Computed values

Q: What does r2SCAN+rVV10 give for Y,Ge-codoped polar orthorhombic (Pca2_1) ZrO$_2$ with Y on 6.25% and Ge on 3.12% of the cation sites and compensating vacancies on 1.56% of the O sites (σ = 0, Zr$_{29}$Y$_2$GeO$_{63}$ SQS (one configuration), monodomain, direction 1 = longest axis, direction 3 = +P defined from the fluorite structure) (remark: not checked against measurements; functionals disagree widely)?
A: The piezoelectric stress coefficient e$_{33}$ is -1.17 C/m².

Q: What does LDA on r2SCAN+rVV10 geometries give for a short-circuited TiC(001)/KNbO$_3$(001)/TiC(001) heterostructure with KNbO$_3$ in the tetragonal P4mm phase (16 cation planes thick, ending in NbO2 below and KO above, rock-salt TiC strained to fit the film, abrupt single-domain model, at the bottom electrode) (remark: the same calculation in r2SCAN+rVV10 missed its lab check; the electrode is strained by up to 8.1%; sensitive to the k-mesh; carriers spilled into the film in r2SCAN+rVV10, so barriers and fields reflect a pinned band edge, not the interface; includes any change in the interface's bonding)?
A: The Φ$_n$(P away from electrode) − Φ$_n$(P toward electrode) is 0.47 eV.

Q: What does rev-vdW-DF2 give for SiI3N(CH3)2 adsorbed on Si-terminated tetragonal WSi2(112)?
A: The ΔE$_{ZPE}$ upon adsorption is 0.03 eV, the total net Bader charge summed over the adsorbate atoms is -0.07 e, the adsorption-induced work function change at a coverage of one adsorbate per 1.24 nm² is -0.65 eV and the highest adsorbate normal-mode frequency (harmonic approximation) is 3034 cm⁻¹.

Q: What does r2SCAN+rVV10//rev-vdW-DF2 give for MoF$_5$(ads) on Mo$_3$Si(110) with Si termination (remark: the same calculation in rev-vdW-DF2 missed its lab check on binding energies; some starts fell apart, so it may be short-lived)?
A: The ΔG of adsorption at 200 °C and a pressure of 10 Pa, harmonic adsorbate model is -1.60 eV, the ΔG of adsorption at 300 °C and a pressure of 10 Pa, harmonic adsorbate model is -1.29 eV and the ΔG of adsorption at 400 °C and a pressure of 10 Pa, harmonic adsorbate model is -0.99 eV.

Q: What does ωB97M(2)//PBE0-D3(BJ) give for the gas-phase reaction ZnH(OiPr) → Zn + iPrOH (remark: not checked against measurements)?
A: The single-step barrier height in enthalpy at 298 K is 271.3 kJ/mol.

Q: What does HSE06 on r2SCAN geometries give for an O atom (bonded to 1 In and 2 Ga; 3.71 Å from the defect) at an O vacancy holding two H (charge +2; as one H on metal and a hydroxyl; the missing O was bonded to 1 In and 2 Ga; nearest metals In at 2.0 Å, Ga at 2.2 Å, Ga at 2.2 Å, Ga at 3.2 Å and In at 3.3 Å) in amorphous In-Ga-O with In:Ga = 1:1 (remark: such values missed their lab check; a learned potential made the glass; the structure isn't a minimum in HSE06)?
A: The ¹⁷O quadrupolar coupling constant C_Q is 4.13 MHz.

Task: estimate the r2SCAN with HSE06 band edges result for zinc at an interstitial site (Zn$_\text{i}$) in sinoite (Si$_2$ON$_2$) (remark: a lower state may be missing).
Answer: upper limit of the stable charge-state range 2 e and lowest charge state that is stable -2 e

Task: estimate the PBEsol at r2SCAN's lattice result for a substitutional titanium impurity at the silicon site neighboring a silicon-on-carbon antisite defect (Ti$_\text{Si}$–Si$_\text{C}$) in 4H-SiC (4H polytype, charge -1, Cs but nearly C3v symmetry, atom: the defect's Si, with 3 Si and 1 Ti as neighbours).
Answer: ω$_E$ (stiffest axis, all other atoms clamped) 454 cm⁻¹

Task: estimate the r2SCAN-D4/SMD//B3LYP-D4 result for the SiH(OH)$_2$-NHSiH$_3$ + H$_3$PO$_4$ reaction in water (Si–N bond breaking, silicon nitride cluster model) (1 M etchant, 3 more waters treated explicitly, associative channel) (remark: this method missed its lab check; ωB97M-V's Si-N barriers are far below those from measured etch rates).
Answer: Gibbs free energy barrier at 25 °C (largest rise from the reactants or any preceding minimum) 30.4 kJ/mol and log10(k$_{Eyring}$/s⁻¹) per bond at 25 °C with 1 mol/L etchant 7.5

Q: What does harmonic transition-state theory on optB88-vdW//rev-vdW-DF2 give for the decomposition of surface-bound SiF$_3$ to surface-bound SiF$_2$ and fluorine adatom on Rh(211) (remark: the same calculation in rev-vdW-DF2 missed its lab check on barriers)?
A: The log10 of the forward rate coefficient in s⁻¹ at 200 °C is 4.0, the log10 of the forward rate coefficient in s⁻¹ at 300 °C is 5.6, the log10 of the forward rate coefficient in s⁻¹ at 400 °C is 6.6 and the log10 of the reverse rate constant in s⁻¹ at 300 °C, per site at unit coverages is 8.9.

Q: What does r²SCAN give for Rh$_5$Zr$_3$ (space group Cmcm, #63) (crystal structure from r²SCAN, cell edges b, c, a in order of increasing length)?
A: The average carrier speed at the Fermi level is 3.93 ×10⁵ m/s.

Task: estimate the HSE06 on r2SCAN geometries result for an In atom (bonded to 6 O; 3.20 Å from the defect) at an O vacancy holding two H (charge +2; as one H on metal and a hydroxyl; the missing O was bonded to 4 In and 1 Zn; nearest metals Zn at 2.0 Å, In at 2.3 Å, In at 2.6 Å, In at 2.7 Å and In at 2.8 Å) in amorphous In-Zn-O with In:Zn = 5:1 (remark: such values missed their lab check, which had only other elements; a learned potential made the glass).
Answer: ¹¹⁵In C_Q -175 MHz